Simulation summary

| formula | symmetry | case | functional | remark | result | experiment |
|---|---|---|---|---|---|---|
| HfSn2F8 | C2/m, monoclinic | positive charge carriers (holes) | HSE06 + SOC | - | maximum PF/τ at 300 K with a Seebeck coefficient of at least 100 μV/K in magnitude 6.3 ×10¹⁰ W/(m K² s) | - |
| MgAlCrO4 spinel | Imma, orthorhombic | - | r²SCAN+U | - | phonon free energy F_ph(50 K) 83 meV atom⁻¹; phonon free energy F_ph(100 K) 83 meV atom⁻¹; phonon free energy F_ph(200 K) 79 meV atom⁻¹; phonon free energy F_ph(298 K) 69 meV atom⁻¹; phonon free energy F_ph(600 K) 7 meV atom⁻¹; phonon free energy F_ph(1000 K) -130 meV atom⁻¹ | - |
| MoTe2 | P-6m2, hexagonal | positive charge carriers (holes) | r²SCAN + SOC | The undoped crystal's own electrons and holes change the coefficient by 10 μV/K or more up to 10¹⁹ per cm³ at 900 K, and the second set's often at heavier doping and lower temperature too. Those values hang on the gap, and on giving electrons and holes the same relaxation time. r2SCAN usually makes a gap too narrow. HSE06 gives these bands a gap of 1.25 eV | Seebeck coefficient S at T = 600 K and doping concentration 1e+18 cm⁻³ 616 μV/K; Seebeck coefficient S at T = 600 K and doping concentration 1e+19 cm⁻³ 420 μV/K; Seebeck coefficient S at T = 600 K and doping concentration 1e+20 cm⁻³ 231 μV/K; Seebeck coefficient S at T = 600 K and doping concentration 1e+21 cm⁻³ 108 μV/K | - |
| rock-salt MnTe | Fm-3m | - | r²SCAN+rVV10 and HSE06 | - | low-frequency dielectric constant 25.5 | MnTe (hexagonal, P63/mmc): static permittivity = 19.3 (single crystal, 300 K, unpolarised light, Kramers-Kronig of IR reflectance) |